| Crystal | Space group | Functional | Result |
|---|---|---|---|
| (C₆H₁₀O₄N₂)Cl₂ | No. 2 | r2SCAN+rVV10 | energy separation between the two highest valence bands 0.72 eV |
| Fe-Rh-Pt compound FeRh₂Pt | No. 123 | r2SCAN | N(EF) with SOC 0.59 per eV per atom; cohesive energy including spin-orbit coupling 5.27 eV/atom |
| Y-Au-Zn compound Y₃Au₄Zn₄ | No. 71 | r2SCAN | free-carrier plasma frequency 4.75 eV; Fermi-surface rms average of vF 6.00 ×10⁵ m/s; figure of merit ρ0λ 13.7 ×10⁻¹⁶ Ω m²; minimum plasma frequency 3.68 eV; maximum Drude plasma frequency 5.24 eV; product of resistivity and electron mean free path along the most favourable axis 11.0 ×10⁻¹⁶ Ω m² |
| CrCuAsO₆ | No. 102 | r2SCAN+U | Curie temperature TC 179 K; TMF 367 K; Curie-Weiss temperature θCW -525 K |
| Dy-Mn-Sn compound DyMn₆Sn₆ | No. 191 | r2SCAN | highest spin magnetic moment μ_spin in any atom-centred sphere with 4f moments left out 3.65 μ_B; energy of the lowest competing magnetic order relative to the lowest altermagnetic order -82 meV per magnetic atom |
| Ba₂LaPaS₆ (barium lanthanum protactinium sulfide) | No. 14 | r2SCAN+rVV10 | Pa–S nearest-neighbor distance 2.63 Å; La–S nearest-neighbor distance 2.83 Å; Ba–S nearest-neighbor distance 3.14 Å |
| LiNH₂SO₃ | No. 29 | HSE06 | theoretical minimum direct band gap 7.50 eV; theoretical band gap with SOC 7.46 eV |
| Sc-Sn compound Sc₃Sn₇ | No. 65 | r2SCAN | average Bader volume of Sc 13.1 Å^3; average Bader volume of Sn 28.3 Å^3 |